compound & case & method & remark & result \\
\hline
Si3Ge (P-4m2) with Bi on 2.08% of the Si sites (7.5×10²⁰ cm⁻³) & ordered alloy, periodic array of neutral dopants, site beside 2 Si and 2 Ge, at the undoped r2SCAN lattice, site symmetry mm2, no spin-orbit coupling & HSE06 on r2SCAN geometries & this method missed its lab check; another form is close in energy, and other methods may prefer it & calculated carrier-induced bandgap shift at matched electron density (undoped host, uniform neutralising background) -0.038 eV \\
GaAs (F-43m) with Ge on 1.56% of the As sites (3.4×10²⁰ cm⁻³) & periodic array of neutral dopants, at the undoped r2SCAN lattice, no spin-orbit coupling & TASK on r2SCAN geometries & the same calculation in HSE06 missed its lab check & calculated ΔEg (undoped host, same hole density, jellium background) 0.004 eV; increase in the optical gap ΔEg,opt (undoped host, equal hole density in jellium) 0.288 eV; optical effective mass m*_opt of the dopant-free host with as many holes and a uniform neutralizing background 0.385 mₑ; unscreened plasma energy of the pristine host with as many holes and a uniform compensating background charge 1.11 eV \\
4H-SiC (P63mc) with P on 6.25% of the Si sites (3.0×10²¹ cm⁻³) & periodic array of neutral dopants, site beside 4 C (quasi-cubic), at the undoped r2SCAN lattice, site symmetry 3m, no spin-orbit coupling & LAK on r2SCAN geometries & the same calculation in HSE06 missed its lab check; another form is close in energy, and other methods may prefer it & calculated carrier-induced bandgap shift at matched electron density (undoped host, uniform neutralising background) -0.080 eV; optical effective mass of the undoped host with the same number of electrons added in a jellium background 0.517 mₑ; Drude plasma frequency of the pristine host with the same electron concentration and a uniform compensating background 2.84 eV \\
InGaZnO4 (R3m) with W on 11.1% of the Ga sites (1.4×10²¹ cm⁻³) & crystal with Ga and Zn in separate layers, periodic array of neutral dopants, at the undoped r2SCAN lattice, site symmetry m, no spin-orbit coupling & HSE06 on r2SCAN geometries & this method missed its lab check; another form is close in energy, and other methods may prefer it & calculated carrier-induced bandgap shift at matched electron density (undoped host, uniform neutralising background) -0.130 eV; increase in the optical gap ΔEg,opt (undoped host, equal electron density in jellium) 1.257 eV; optical effective mass of the undoped host with the same number of electrons added in a jellium background 0.443 mₑ; Drude plasma frequency of the pristine host with the same electron concentration and a uniform compensating background 2.06 eV \\
diamond (Fd-3m) with B on 1.56% of the C sites (2.8×10²¹ cm⁻³) & periodic array of neutral dopants, at the undoped r2SCAN lattice, no spin-orbit coupling & TASK on r2SCAN geometries & the same calculation in HSE06 missed its lab check & calculated ΔEg (undoped host, same hole density, jellium background) 0.026 eV; optical effective mass m*_opt of the dopant-free host with as many holes and a uniform neutralizing background 0.466 mₑ; unscreened plasma energy of the pristine host with as many holes and a uniform compensating background charge 2.86 eV \\
InP (F-43m) with Cd on 1.56% of the In sites (3.1×10²⁰ cm⁻³) & periodic array of neutral dopants, at the undoped r2SCAN+rVV10 lattice, no spin-orbit coupling & r²SCAN & the same calculation in HSE06 missed its lab check & calculated ΔEg (undoped host, same hole density, jellium background) 0.006 eV; increase in the optical gap ΔEg,opt (undoped host, equal hole density in jellium) 0.219 eV; optical effective mass m*_opt of the dopant-free host with as many holes and a uniform neutralizing background 0.497 mₑ; unscreened plasma energy of the pristine host with as many holes and a uniform compensating background charge 0.922 eV \\
SiGe (F-43m) with In on 3.12% of the Ge sites (7.3×10²⁰ cm⁻³) & ordered alloy, periodic array of neutral dopants, at the undoped r2SCAN lattice, no spin-orbit coupling & r²SCAN & the same calculation in HSE06 missed its lab check & calculated ΔEg (undoped host, same hole density, jellium background) 0.016 eV; optical effective mass m*_opt of the dopant-free host with as many holes and a uniform neutralizing background 0.318 mₑ; unscreened plasma energy of the pristine host with as many holes and a uniform compensating background charge 1.78 eV \\
Si3Ge:As (P-4m2, [As] = 1.9×10²⁰ cm⁻³, 1.56% of Ge sites) & ordered alloy, neutral dopants in a periodic supercell, undoped r2SCAN lattice parameters, without SOC & LAK on r2SCAN geometries & the same calculation in HSE06 missed its lab check & calculated carrier-induced bandgap shift at matched electron density (undoped host, uniform neutralising background) 0.002 eV \\
cubic SiC (3C, F-43m) doped with 4.5×10²⁰ cm⁻³ Bi (0.926% of the C sites) & periodically repeated neutral dopants, lattice constants fixed at the undoped r2SCAN values, no SOC & LAK on r2SCAN geometries & the same calculation in HSE06 missed its lab check & calculated carrier-induced bandgap shift at matched electron density (undoped host, uniform neutralising background) -0.015 eV; optical effective mass of the undoped host with the same number of electrons added in a jellium background 0.336 mₑ; Drude plasma frequency of the pristine host with the same electron concentration and a uniform compensating background 1.36 eV \\
4H-SiC (space group P6₃mc) with 0.781% of the Si atoms replaced by P (3.8×10²⁰ cm⁻³) & periodic neutral impurity centers of 3m symmetry, pseudo-cubic site with a first shell of 4 C, pristine r2SCAN lattice vectors, non-SOC calculation & r²SCAN & the same calculation in HSE06 missed its lab check; another form is close in energy, and other methods may prefer it & calculated carrier-induced bandgap shift at matched electron density (undoped host, uniform neutralising background) -0.003 eV; optical effective mass of the undoped host with the same number of electrons added in a jellium background 0.407 mₑ; Drude plasma frequency of the pristine host with the same electron concentration and a uniform compensating background 1.13 eV \\
InGaZnO4 (space group R3m) doped with 1.4×10²¹ cm⁻³ Nb on 11.1% of the Ga sites & Ga and Zn on separate crystal planes, periodically arranged neutral dopants, cell fixed to the undoped r2SCAN one, site point group m, spin-orbit interaction omitted & TASK on r2SCAN geometries & the same calculation in HSE06 missed its lab check; another form is close in energy, and other methods may prefer it & calculated carrier-induced bandgap shift at matched electron density (undoped host, uniform neutralising background) -0.034 eV; increase in the optical gap ΔEg,opt (undoped host, equal electron density in jellium) 1.244 eV; optical effective mass of the undoped host with the same number of electrons added in a jellium background 0.473 mₑ; Drude plasma frequency of the pristine host with the same electron concentration and a uniform compensating background 1.99 eV \\
bulk ZnO (P63mc) in which lanthanum occupies 2.78% of the zinc positions (impurity density 1.2×10²¹ cm⁻³) & periodically repeated neutral dopants, lattice constants fixed at the undoped r2SCAN values, no SOC & HSE06 on r2SCAN geometries & this method missed its lab check & calculated carrier-induced bandgap shift at matched electron density (undoped host, uniform neutralising background) -0.136 eV; increase in the optical gap ΔEg,opt (undoped host, equal electron density in jellium) 1.223 eV; optical effective mass of the undoped host with the same number of electrons added in a jellium background 0.437 mₑ; Drude plasma frequency of the pristine host with the same electron concentration and a uniform compensating background 1.93 eV \\